We ran transition-state theory on ωB97M-V//r2SCAN+rVV10 on (tert-butylimido)tris(dimethylamido)tantalum adsorbed on a full inhibitor layer of (dimethylamino)trimethylsilane (bound by SiMe3(NMe2) + H* → SiC3H9* + C2H7N; 2.8 per nm²) on amorphous SiO2 with 4.1 OH per nm² (1.45 nm² cell, gas at 10 Pa) (remark: not checked against measurements; one patch of a glass that a learned potential made; the slab has a lower form; with estimated vibrations) and found that its log10 of the equilibrium site occupancy (fraction of sites) by the intact molecule at 250 °C, neglecting reactions is -9.2. We ran transition-state theory on rev-vdW-DF2//r2SCAN+rVV10 on trihydrido(trimethylamine)aluminium adsorbed on a full inhibitor layer of butanethiol (bound by BuSH → C4H9S* + ½ H2; 5.7 per nm²) on Ru (0001), bare (1.57 nm² periodic slab, gas held at 10 Pa) (remark: not checked against measurements; with estimated vibrations) and found that its log10 of the equilibrium site occupancy (fraction of sites) by the intact molecule at 250 °C, neglecting reactions is -10.3. We ran transition-state theory on r2SCAN+rVV10 on HfCl4 adsorbed on a full inhibitor layer of phenylphosphonic acid (bound by PhPO3H2 → PC6H6O3* + ½ H2; 4.7 per nm²) on Cu (111), bare (1.48 nm² periodic slab, gas held at 10 Pa) (remark: not checked against measurements; with estimated vibrations) and found that its log10 of the equilibrium site occupancy (fraction of sites) by the intact molecule at 250 °C, neglecting reactions is -9.2. When (diisopropylamino)silane adsorbed on a full inhibitor layer of aniline (bound by aniline → C6H6N* + ½ H2; 2.7 per nm²), less one molecule per cell, on W (110), bare (1.48 nm² periodic slab, gas held at 10 Pa) is calculated with transition-state theory on rev-vdW-DF2//r2SCAN+rVV10 (remark: not checked against measurements; with estimated vibrations), the log10 of the equilibrium site occupancy (fraction of sites) by the intact molecule at 250 °C, neglecting reactions is 0.0. When tetrakis(ethylmethylamido)hafnium adsorbed on a full inhibitor layer of ethanol (bound by EtOH + OH* → C2H5O* + H2O; 5.9 per nm²) on amorphous HfO2 with 6.7 OH per nm² (1.19 nm² cell, gas at 10 Pa) is calculated with transition-state theory on HSE06-D3(BJ)//r2SCAN+rVV10 (remark: not checked against measurements; crowded by its periodic images; one patch of a glass that a learned potential made; with estimated vibrations), the log10 of the equilibrium site occupancy (fraction of sites) by the intact molecule at 250 °C, neglecting reactions is -7.6. When H2 adsorbed on TiN(111), with a full layer of O in the places of the next N, and H on one O in three, carrying the product of O-H* + Ru(dmbd)(CO)3 → O-Ru(CO)3(dmbd·H)* (0.93 nm² periodic slab, gas held at 10 Pa) is calculated with transition-state theory on rev-vdW-DF2//r2SCAN+rVV10 (remark: not checked against measurements; includes a rearrangement of the surface), the log10 of the equilibrium site occupancy (fraction of sites) by the intact molecule at 250 °C, neglecting reactions is -9.1. We ran transition-state theory on HSE06-D3(BJ)//r2SCAN+rVV10 on H2 adsorbed on amorphous Si3N4 with 4.3 NH2 and 4.3 NH per nm², carrying the product of N-H* + CoCp2 → N-Co(C5H5)* + CpH (1.16 nm² periodic slab, gas held at 10 Pa) (remark: not checked against measurements; a bond of the adsorbed molecule is much longer than in the gas; includes a rearrangement of the surface; one patch of a glass that a learned potential made; the precursor's own reaction is doubtful; the reference surface relaxed to a lower form; the slab has a lower form) and found that its log10 of the equilibrium site occupancy (fraction of sites) by the intact molecule at 250 °C, neglecting reactions is -8.4.